K2AuCoO4 in Amm2 / PBEsol / V/N: 18.4 Å³ per atom
LaYCd6 in P4/mmm / vdW-DF2 / DOS near EF (about ±0.4 eV): 0.489 states/eV per atom / G_VRH: 15.09 GPa / Hill Young's modulus EH: 40.73 GPa / single-crystal elastic constant C11: 70.52 GPa / single-crystal elastic constant C12: 26.81 GPa / single-crystal elastic constant C13: 39.87 GPa
CuAl2-type Ta2Ni, Ge dopant on a Ni site (GeNi), doped with 12.5% germanium / r2SCAN / unit-cell edge length a: 6.206 Å / c-axis lattice parameter: 4.865 Å / avg. dopant–NN distance (10 neighbors): 2.639 Å / relative change in volume per atom: 1.040 %
CdZnO2 in Cmc21, (010) surface, 19.0 Å film / HSEsol / calculated Eg: 1.09 eV
InGaPSb in I212121, neutral In-on-P antisite, 32-atom cell, from the pure elements / HSE06 (remark: doubtful: it includes the strain energy of another functional's geometry) / defect formation enthalpy ΔHf: 2.20 eV
SrMg2In9 in P4/mmm, Au substituting for Mg, 1 in 8 / optPBE-vdW (remark: doubtful: it includes the strain energy of another functional's geometry) / substitution energy E_sub: -0.05 eV
LaCuIn2, (001) film, about 11 Å thick (on the ordered crystal's own axes), with Cd for the outermost In / HSE06 / DOS near EF (about ±0.2 eV): 0.561 states/eV per atom
(11-20)-oriented CoMoP2 surface in P6_3/mmc, film thickness 8.2 Å / WC / DOS near EF (about ±0.2 eV): 0.727 states/eV per atom
Mn2FePtNi4Pd4 in P1 / r2SCAN+rVV10 (remark: doubtful: it includes the strain energy of another functional's geometry) / ΔE_mix vs. Cm Mn2FePtNi8 and Cm Mn2FePtPd8: 38.65 meV/atom
HfTi2O6 in P1, neutral O vacancy (site 3 of 6), 36-atom cell / r2SCAN+rVV10 / net spin magnetisation per cell: 2 μ_B / maximum local spin moment: 0.488 μ_B
HfZr2NbS8 in C2/m, two-dimensional structure, 1-layer-thick film / rev-vdW-DF2 / ΔEf: -1.47 eV atom⁻¹
ZrPdAg in P4/nmm, Sc dopant on a Zr site (ScZr), 1/8 substitution / r2SCAN+SOC / DOS near EF (about ±0.4 eV): 0.657 states/eV per atom